RPBE predicts that diffusion of the interstitial H along the (112)[1-10] symmetric tilt grain boundary in C11b WSi2 (remark: not checked against measurements) has a defect segregation energy with respect to bulk WSi$_2$ (negative = bound) of -1.05 eV.

DFT (r2SCAN) gives diffusion of the Si vacancy along the coincidence interface of tetragonal WSi2(110) with Ti-terminated TiN(111) (matched at 4:9 surface cells, rotated by 0.2°, TiN strained by 1.2% and 0.4%) (remark: this method missed its lab check; an idealized interface) a defect segregation energy with respect to bulk WSi$_2$ (negative = bound) of -1.14 eV.

RPBE gives diffusion of the Si vacancy along the coincidence interface of tetragonal WSi2(110) with Si-terminated 3C-SiC(111) (surface cell ratio 4:9, misorientation 0.2°, ε1 = -1.7% and ε2 = -2.5% in SiC) (remark: the same calculation in r2SCAN missed its lab check; an idealized interface) a defect segregation energy with respect to bulk WSi$_2$ (negative = bound) of -0.10 eV.